DFT results

- Zr₆GaAl [#187]: r2SCAN lattice parameter a 6.176 Å, c lattice constant 5.054 Å